Computed values

We ran AM05 on ZnCdSn2O6 (R3) and found that its formation energy is -1.43 eV/atom.